diffusion of the pair of substitutional Cu and a vacancy on Si sites along the Σ11 (113)[1-10] symmetric tilt grain boundary in fluorite NiSi2 by RPBE (remark: not checked against measurements) => E_seg relative to the same defect in bulk NiSi2 (negative = bound) -0.09 eV